SnCdCu2Te2S2 (space group Fmm2)
functional: the study of doping limits (r2SCAN+rVV10, against HSE06's band edges)
n-type doping limit below the conduction band minimum: 0.159 eV
p-type dopability limit above the valence band edge: -0.11 eV

ScAgS2 (space group R3m)
functional: the study of doping limits (r2SCAN+rVV10, against HSE06's band edges)
n-type doping limit below the conduction band minimum: 0.89 eV

ordered CdSe0.875S0.125 (space group F-43m)
functional: the study of doping limits (r2SCAN, against HSE06's band edges)
n-type doping limit below the conduction band minimum: -1.02 eV
p-type dopability limit above the valence band edge: -0.13 eV
min(n-type doping limit below CBM, p-type doping limit above VBM): -1.02 eV

DyTlTe4 (space group P4/nbm)
functional: the study of doping limits (r2SCAN, against HSE06's band edges)
n-type doping limit below the conduction band minimum: 0.44 eV

cadmium indium sulfide (space group Fd-3m)
functional: the study of doping limits (r2SCAN, against HSE06's band edges)
n-type doping limit below the conduction band minimum: -0.44 eV
p-type dopability limit above the valence band edge: 1.16 eV

calcium indate (space group Pnma)
functional: the study of doping limits (r2SCAN, against HSE06's band edges)
n-type doping limit below the conduction band minimum: -0.18 eV
p-type dopability limit above the valence band edge: 0.95 eV

beta-silicon nitride (space group P63/m)
functional: the study of doping limits (r2SCAN, against HSE06's band edges)
n-type doping limit below the conduction band minimum: 0.48 eV
p-type dopability limit above the valence band edge: -1.00 eV

K2CuP (space group Cmcm)
functional: the study of doping limits (r2SCAN+rVV10, against HSE06's band edges)
n-type doping limit below the conduction band minimum: 0.11 eV
p-type dopability limit above the valence band edge: -0.75 eV
min(n-type doping limit below CBM, p-type doping limit above VBM): -0.75 eV

AlCuTeSe (space group Cc)
functional: the study of doping limits (r2SCAN, against HSE06's band edges)
n-type doping limit below the conduction band minimum: 1.211 eV
p-type dopability limit above the valence band edge: -0.12 eV

Cd2GeSiAs4 (space group I-4)
functional: the study of doping limits (r2SCAN, against HSE06's band edges)
n-type doping limit below the conduction band minimum: -0.235 eV
p-type dopability limit above the valence band edge: -0.22 eV

TiHfPb2O6 (space group I4mm)
functional: the study of doping limits (r2SCAN, against HSE06's band edges)
n-type doping limit below the conduction band minimum: 1.04 eV

BiAsS3 (space group Pnma)
functional: the study of doping limits (r2SCAN+rVV10, against HSE06's band edges)
n-type doping limit below the conduction band minimum: 0.601 eV

hafnium oxysulfide (space group P213)
functional: the study of doping limits (r2SCAN, against HSE06's band edges)
n-type doping limit below the conduction band minimum: 0.01 eV
p-type dopability limit above the valence band edge: 0.56 eV

sodium metathioborate (space group R-3c)
functional: the study of doping limits (r2SCAN+rVV10, against HSE06's band edges)
n-type doping limit below the conduction band minimum: 1.11 eV

SnZn3K2P4 (space group Cm)
functional: the study of doping limits (r2SCAN+rVV10, against HSE06's band edges)
n-type doping limit below the conduction band minimum: 0.00 eV
p-type dopability limit above the valence band edge: -0.08 eV

RbBS2 (space group R-3c)
functional: the study of doping limits (r2SCAN, against HSE06's band edges)
n-type doping limit below the conduction band minimum: 0.96 eV